Calculated properties

## gaseous Mg(OiPr)2, name: diisopropoxomagnesium
binary-encounter-Bethe (BEB) theory on Hartree-Fock orbitals with an ωB97M-V threshold results
remark: not checked against measurements
total ionisation cross section σ_ion for 10 eV electrons: 0.156 Å²
total ionisation cross section σ_ion for 12 eV electrons: 0.816 Å²
total ionisation cross section σ_ion for 15 eV electrons: 2.54 Å²
total ionisation cross section σ_ion for 20 eV electrons: 7.19 Å²
total ionisation cross section σ_ion for 30 eV electrons: 14.2 Å²
total ionisation cross section σ_ion for 50 eV electrons: 20.3 Å²

## O diffusion along the Σ3 (112)[1-10] symmetric tilt grain boundary in bcc Ta
DFT-PBEsol results
remark: the same calculation in r2SCAN missed its lab check
solute segregation energy from the preferred site in bulk tantalum (negative for binding): -0.35 eV

## (111) surface of germanium with every outermost atom terminated by a single hydrogen atom, etch step (*Ge)GeHF2 + H2O(g) → *GeH + GeHF2(OH)(g) (H2O breaking the last Ge-Ge back bond), 1.25 nm² surface cell
transition-state theory on RPBE//r2SCAN+rVV10 results
remark: r2SCAN+rVV10 missed its lab check on barriers
log10 of the forward rate per vacant site (s⁻¹) from the gas at a reactant partial pressure of 1 Torr and 25 °C: -26.5
log10 of the forward rate per vacant site (s⁻¹) from the gas at a reactant partial pressure of 1 Torr and 250 °C: -13.9
log10 of the forward rate per vacant site (s⁻¹) from the gas at a reactant partial pressure of 1 Torr and 600 °C: -7.0

## CuAu-type In0.5Ga0.5As, Si substitutional on In adjacent to the In vacancy, In and Ga in alternate (001) planes (the real alloy is mostly random), charge -2, Cs symmetry, local vibrational mode: the highest of 3
DFT (r2SCAN) results
Δω_harm (²⁸Si→³⁰Si at defect Si): -10.0 1/cm

## gas-phase reaction Mo((CH3)3CN)2(N(CH3)2)2 + SiH3OH → Mo((CH3)3CNH)((CH3)3CN)(N(CH3)2)2(OSiH3), second reactant: a molecular model of a lone silanol, in its smallest model; surface modeled: silica
ωB97X-D3(BJ) results
d(H–O) of the broken bond in the product: 2.24 Å
Mayer bond order of the broken H-O bond in the product: 0.00
product Mo-O bond length (bond formed by the reaction): 2.05 Å
product Mayer bond order for the newly created Mo–O bond: 0.65
product H-N bond length (bond formed by the reaction): 1.01 Å
product Mayer bond order for the newly created H–N bond: 0.92

## a shorted capacitor of polar (Pca21) Hf0.5Zr0.5O2 (001) between Si-ended CoSi2(001) electrodes, 8 cation planes thick, ordered alloy, fluorite-type CoSi2 strained to fit the film, abrupt single-domain model, polarization counted from cubic fluorite, with 1/2 H added for each outermost cation at its top interface, at the top electrode
TASK on r2SCAN+rVV10 geometries results
remark: the same calculation in r2SCAN+rVV10 missed its lab check; the electrode is strained by up to 5.1%; includes any change in the interface's bonding
change in electron Schottky barrier height on polarization reversal (P away from minus toward the electrode): 0.51 eV

## a Ge dangling bond (backed by two Ge and one O) with added Cl near the interface of Al2O3 on Ge(001), 0.2 Å into the Ge from interface 2, the lower (001) face of Ge against Al2O3
hybrid DFT (HSE06) results
remark: one site in one model; the site was built around H, so may be tight; a lower structure may be missing; not checked against measurements
passivation energy relative to Cl2 molecules (negative if exothermic) with the Fermi level at Ge midgap: -0.37 eV
ΔE_rxn for passivation (HCl in, 1/2 H2 out, E_F at Ge midgap, neg. = exothermic): 0.61 eV

## clean Al(111), reaction B2H6 → H* + B2H5* (dissociative adsorption), 1.10 nm² surface cell
rev-vdW-DF2//r2SCAN+rVV10 results
remark: not checked against measurements
binding energy before reaction (negative if bound): -0.22 eV
E(product) − E(separated reactants): 0.54 eV

## amorphous Ga-Zn mixed oxide with a molar Ga-to-Zn ratio of 5:1, Ga atom (bonded to 5 O; 3.85 Å from the defect) at an O vacancy with one H 2.4 Å away (charge -1; as H on metal; the missing O was bonded to 3 Ga; the metals nearest to the vacant site are Ga at 1.5 Å, Ga at 1.7 Å, Ga at 2.1 Å, Ga at 3.1 Å and Zn at 3.4 Å)
LAK on r2SCAN geometries results
remark: such values missed their lab check; a learned potential made the glass; metals trap two of the electrons; the sign means little, as η is near 1
⁷¹Ga quadrupolar coupling constant C_Q: -8.1 MHz

## amorphous In-Ga-Zn-O (In:Ga:Zn = 1:1:4), O atom (bonded to 1 In, 2 Ga and 1 Zn at 1.87 to 2.25 Å), defect-free, melt-quenched sample 6
DFT (r2SCAN) results
remark: such values missed their lab check; a learned potential made the glass
¹⁷O quadrupole coupling constant (C_Q): 2.03 MHz
quadrupolar asymmetry parameter η_Q: 0.84

## lone N adatom on W-terminated WC(0001) with nothing else adsorbed
RPBE results
remark: the same calculation in r2SCAN+rVV10 missed its lab check on barriers
hopping barrier along the easiest diffusion direction: 0.982 eV

## wurtzite ZnO (space group P63mc), N on O's site next to interstitial Li, charge 0, Cs symmetry, local vibrational mode: the 4th highest of 6
DFT (r2SCAN) results
remark: its lab check passed, but had no case like this; may lie within the host's longitudinal optical band
change in harmonic vibrational frequency on ¹⁵N labelling of the ¹⁴N atom of the defect: -1.5 1/cm
harmonic frequency shift on replacing the defect's ⁷Li with ⁶Li: 18.5 1/cm

## Co transport along the Σ11 (332)/[1-10] symmetric tilt grain boundary in face-centred cubic Cu
DFT-PBEsol results
remark: the same calculation in r2SCAN missed its lab check
vacancy-mediated migration barrier of substitutional Co on Cu sites along [1-10], as an Co–vacancy pair: 0.93 eV
vacancy-mediated migration barrier of substitutional Co on Cu sites along [11-3], as an Co–vacancy pair: 1.02 eV
migration activation energy E_m of interstitial(cy) Co parallel to [1-10]: 0.44 eV
migration activation energy E_m of interstitial(cy) Co parallel to [11-3]: 1.35 eV

## bare bixbyite In2O3(111), surface In atom (bonded to 5 O, and to Cl of the adsorbate; 1.1 Å below the adsorbate-free surface's top heavy atom; one of 3 alike) beside reacted HfCl4 (split into Cl3Hf (on In and O) and Cl (on In)), coverage 0.56 per nm²
PBEsol ΔSCF on r2SCAN+rVV10 geometries results
remark: its lab check passed, but had no case like this; its calibration, in a metal, may not carry over; other products may be lower
In 3d5/2 binding energy (referenced to the vacuum level of the adsorbate-free surface, calibrated to one measured line): 449.73 eV

## thermal ALD of NiSi on Ni/Si-terminated NiSi(111) from Ni(dmap)2, then SiH3CH3, doses: 10 Pa for 2 s then 100 Pa for 10 s, with 5 s purges, dmap: 1-dimethylamino-2-propoxide
a mean-field microkinetic model on rev-vdW-DF2 (worse than guessing on published processes) results
remark: this model missed its lab check; the precursor already loosens a ligand as it lands; the model has no sink for the precursor's carbon, so any that stays limits growth; saturation is unsure, as dense layers rebuild the surface; no growth of NiSi, with solid C favoured; that may be false, as this functional puts deposition too far uphill
net Ni growth per cycle at 300 °C: 0.0098 atoms/nm²
net Si growth per cycle at 300 °C: 0.0076 atoms/nm²

## tetragonal strontium titanate (space group I4/mcm, No. 140), Mg substitutional on Ti, net magnetization 0 μB (q = 0), 1 μB (q = -1), metastable geometry for q = -1
hybrid DFT (HSE06) results
remark: one charge is never the lowest (negative U); one vibration describes it poorly; depends on the cell's size; may include a distortion of the host itself; from an extrapolated curve; such barriers missed their lab check, and real ones can be far lower
classical electron capture barrier at charge 0 from the configuration coordinate diagram: 0.29 eV
Marcus barrier height for electron trapping at the defect with charge 0: 0.20 eV
E_b,p (classical, CC diagram, q = -1 before capture): 0.57 eV
hole capture barrier from Marcus theory (initial charge state -1): 0.58 eV

## the aqueous conversion of [Ge(C9H6NO)(OH)3] (trigonal bipyramidal, singlet, ligand bound by 1 phenolic O and 1 ring N) to [Ge(C9H6NO)(OH)3(H2O)] (octahedral, singlet, ligand bound by 1 phenolic O and 1 ring N), balanced by liquid water; ligand, in any protonation state: 8-hydroxyquinolinate
LC-ωPBE-D3(BJ)/SMD//B3LYP-D4 with no outer waters results
remark: not checked against measurements
standard ΔG at 25 °C: 22.0 kJ/mol

## nitrogen at the symmetric [1-10] tilt boundary Σ3 (112) of fcc iridium, interstitial, 5.52 solute atoms/nm²
PBEsol + Landauer transport results
remark: the same calculation in r2SCAN missed its lab check on pure metals' clean boundaries; the solute changed the boundary's structure; may not be converged
added area-specific resistance vs. the undoped boundary: 0.085 fΩ m²
Sharvin-corrected specific resistance: 0.648 fΩ m²
mean reflection coefficient for electrons: 56.6 %
area-normalised Landauer conductance, G/A: 0.8732 ×10¹⁵ S/m²

## WO2(OH)-NHWO2OH + H2O reaction (aq, W–N cleavage, cluster model of oxidized W nitride surface), microsolvated by 3 additional waters, hydrolysis in pure water
B3LYP-D4/C-PCM results
remark: this method missed its lab check; the metal has fewer neighbors than in many solids, so may react far more easily than its film; the metal may hold too few waters; ωB97M-V's barriers on metals are below measured ones; forms with a further bridge, which can be much lower, were left out
Gibbs free energy at 25 °C of the upper point relative to the lower point (points taken from the ωB97M-V barrier): 20.1 kJ/mol

## hexagonal gallium nitride, Li substitutional on Ga adjacent to a Sc substitutional on Ga, charge -1, spin 1/2, about C1 symmetry, nucleus: Ga with 4 N at 1.94 to 1.95 Å, 3.51 Å from the atom with the most spin
hybrid DFT (HSE06) results
remark: the isotropic part lacks core polarization
A_iso(⁶⁹Ga): -9.84 MHz
⁶⁹Ga anisotropic hyperfine parameter b (A∥ = a + 2b): 0.47 MHz

## melt-quenched amorphous InGaZnO4 (quench rate 3 K/ps), O atom (bonded to 1 In and 2 Ga; 2.65 Å from the defect) at interstitial H (charge -1; as H on metal; nearest metals Zn at 1.6 Å, Ga at 1.7 Å, Zn at 3.0 Å, Ga at 3.2 Å and In at 3.3 Å)
HSE06 on r2SCAN geometries results
remark: such values missed their lab check; a learned potential made the glass; usually not the lowest form at this charge
¹⁷O quadrupole coupling constant (C_Q): 4.33 MHz

## anatase titanium dioxide, Mg substitutional on Ti, M_tot = 1 μ_B at q = +1, M_tot = 0 μ_B at q = 0
DFT (r2SCAN) results
remark: the same atoms are lower as another defect; from an extrapolated curve; such values missed their lab check
E(q = +1, R_eq of q = 0) − E(q = +1, R_eq of q = +1): 0.78 eV
Huang–Rhys factor in charge state +1, starting from the geometry of charge state 0: 18

## amorphous-phase Zn2SiO4, reaction Zn-O + H2 → Zn-H + H-O of one molecule with one Zn-O bond, a single bond of length 3.4 Å selected for low TS energy, target Zn bound to 3 O, departing O bound to 1 Si plus 1 Zn at 107° and 120° from the bond
PBE0-D3(BJ) on r2SCAN+rVV10 geometries results
remark: barely checked against measurements; a learned potential made the glass; other bonds change too; probably about 0.2 eV too low, to judge by coupled cluster on molecules; the search is unsure in glasses with a metal; reducing the cations instead may be far more favourable; the attacked bond doesn't fully break
transition-state energy above the molecule's lowest state beside the bond: 0.09 eV

## (101) face of α-cristobalite (SiO2) bearing 4.9 single silanols (≡Si–OH) per square nanometre, reaction O-H* + SiH3Me → O-SiH2Me* + H2 (first ligand exchange), 1.63 nm² supercell
r2SCAN+rVV10 results
d(Si–O) of the new bond in the product: 1.64 Å

## bare Ge(001)-2×1 surface, reaction Si3H8(g) → SiH(SiH3)2* + H* (dissociative adsorption; SiH(SiH3)2 goes to the Sn atom and H to the Ge atom) at the two atoms of one dimer (bare Ge and bare Sn), 2.56 nm² surface cell
r2SCAN+rVV10 results
remark: not checked against measurements
binding energy before reaction (negative if bound): -0.71 eV
reaction energy relative to the separated reactants, product at the best site found: -1.76 eV

## Al-substituting Zn at the [001] symmetric tilt Σ5 (310) grain boundary in CsCl-type RhAl, 1 solute atom per 0.84 nm²
RPBE results
remark: not checked against measurements
energy change on moving the solute from a substitutional site in bulk RhAl to the most stable segregation site: -0.11 eV

## wurtzite aluminum nitride (space group P6_3mc, No. 186), As substitutional on Al, M_tot = 0 μ_B at q = 0, M_tot = 1 μ_B at q = -1
DFT (r2SCAN) results
remark: one charge is never the lowest (negative U); the carrier changes its orbital on the way; such barriers missed their lab check, and real ones can be far lower
Marcus barrier height for electron trapping at the defect with charge 0: 0.05 eV
hole capture barrier from Marcus theory (initial charge state -1): 1.06 eV

## zero-bias MIM junction of FE Hf0.5Zr0.5O2(001) (Pca2_1) with W(110) on both sides, 8 cation planes thick, ordered alloy, bcc W strained to fit the film, single domain, polarization counted from cubic fluorite, with Ga in place of all the outermost cations and 1/2 O removed for each outermost cation at its top interface
r2SCAN+rVV10 results
remark: not checked against measurements; an interface reacted
shift in the average of the top and bottom electron barriers on switching the polarization from down to up: -0.76 eV
energy of the up-polarized state relative to the down-polarized state: -1.23 J/m2
V_TE at which both polarities are equally favorable in energy (first-order estimate): 1.21 V

## CHCOH adsorbed on Al/Ru-terminated RuAl(110)
rev-vdW-DF2 results
remark: this method missed its lab check on binding energies
G_ads (harmonic), 10 Pa, 200 °C: -2.04 eV
G_ads (harmonic), 10 Pa, 300 °C: -1.76 eV
G_ads (harmonic), 10 Pa, 400 °C: -1.48 eV

## amorphous In-Ga-Zn oxide (In:Ga:Zn = 2:3:1), In atom (bonded to 4 O; to 5 O without the defect; 2.19 Å from the defect) at an O vacancy (charge 0; the missing O was bonded to 2 In and 2 Ga; nearest metals Ga at 1.6 Å, In at 2.0 Å, In at 2.2 Å, Ga at 2.2 Å and Zn at 3.5 Å)
DFT (r2SCAN) results
remark: not checked against measurements; a learned potential made the glass; with the core hole its sign may differ
In 1s binding energy shift in the initial-state approximation, relative to the In mean in the pristine film: 0.66 eV
initial-state In 1s core-level binding energy shift relative to the same atom in the defect-free structure: 0.38 eV

## interphase-boundary diffusion of C along coincidence-matched Cu(111)/β-Si3N4(0001), coincidence-site match of 9:1 surface cells, θ = 0°, Si3N4 strain -0.3%, -0.3%
DFT-PBEsol results
remark: the same calculation in r2SCAN missed its lab check; an idealized interface
solute segregation energy from the preferred site in bulk copper (negative for binding): -0.99 eV

## hexagonal La2O3 (space group P-3m1), Cu on La's site, charge +1, spin 1/2, about C1 symmetry, nucleus: La with 7 O at 2.34 to 2.82 Å, 2.73 Å from the atom with the most spin
r2SCAN on HSE06 geometries results
remark: a lower, rearranged state exists; the isotropic part lacks core polarization
¹³⁹La Fermi contact hyperfine coupling: -12.4 MHz
anisotropic ¹³⁹La hyperfine coupling constant b (A∥ = a + 2b): -1.09 MHz